Task: estimate the r2SCAN+rVV10 result for Ruddlesden-Popper strontium orthotitanate.
Answer: total magnetic moment per atom 0.00 μB per atom

Q: What does DFT-HSE06 give for InSc3O6 (Ibca)?
A: The total magnetic moment per atom is 0.00 μB per atom.

Q: What does DFT-r2SCAN give for Au3Ag2K (P6/mmm)?
A: The total magnetic moment per atom is 0.00 μB per atom.

Task: estimate the DFT-r2SCAN result for SnAl7Ga2Mn8 (P4/nmm).
Answer: total magnetic moment per atom 0.00 μB per atom

Task: estimate the DFT-r2SCAN result for Sc2B2Cl (P63/mmc).
Answer: total magnetic moment per atom 0.00 μB per atom

Task: estimate the r2SCAN+rVV10 result for Cs5Y9CuAs3Se12 (P321).
Answer: total magnetic moment per atom 0.00 μB per atom

Q: What does DFT-HSE06 give for Ti3Zn4O10 (C2/c)?
A: The total magnetic moment per atom is 0.00 μB per atom.

Q: What does HSE06+D3 give for CuAgBaTe2 (P3m1)?
A: The total magnetic moment per atom is 0.00 μB per atom.

Q: What does DFT-r2SCAN give for Mo5Bi14O36 (C2)?
A: The total magnetic moment per atom is 0.00 μB per atom.

Task: estimate the r2SCAN+rVV10 result for SnGe3Se4 (Pm).
Answer: total magnetic moment per atom 0.00 μB per atom

Task: estimate the DFT-r2SCAN result for BaSrGaTaO6 (F-43m).
Answer: total magnetic moment per atom 0.00 μB per atom

Task: estimate the DFT-PBEsol result for AlZn2CuNb2 (C2/m).
Answer: total magnetic moment per atom 0.00 μB per atom

Q: What does DFT-r2SCAN give for NbTiO3 (R-3) (remark: the magnetic order is undecided)?
A: The total magnetic moment per atom is 0.00 μB per atom.

Q: What does r2SCAN+rVV10 give for ZnAl6As4Se4 (Pm)?
A: The total magnetic moment per atom is 0.00 μB per atom.

Task: estimate the DFT-PBEsol result for V3Se4 (P63/m).
Answer: total magnetic moment per atom 0.00 μB per atom

Q: What does DFT-r2SCAN give for testibiopalladite (PdSbTe)?
A: The total magnetic moment per atom is 0.00 μB per atom.

Q: What does DFT-r2SCAN give for Al4Cu3LaO12 (Im-3)?
A: The total magnetic moment per atom is 0.00 μB per atom.

Q: What does HSEsol give for CsTiO4H3 (R-3m)?
A: The total magnetic moment per atom is 0.00 μB per atom.

Task: estimate the DFT-r2SCAN result for V2NaO5 (P-1).
Answer: total magnetic moment per atom 0.00 μB per atom

Q: What does DFT-r2SCAN give for InBiO4 (P-421m)?
A: The total magnetic moment per atom is 0.00 μB per atom.

Q: What does BEEF-vdW give for pyrochlore lanthanum zirconate?
A: The total magnetic moment per atom is 0.00 μB per atom.

Q: What does r2SCAN+U give for W4Li15O20 (P-1) (remark: the magnetic order is undecided)?
A: The total magnetic moment per atom is 0.03 μB per atom.

Q: What does DFT-r2SCAN give for Cr3Si5B (Pmmm)?
A: The total magnetic moment per atom is 0.00 μB per atom.

Q: What does DFT-r2SCAN give for Y2Ta2O5N2 (I41/amd)?
A: The total magnetic moment per atom is 0.00 μB per atom.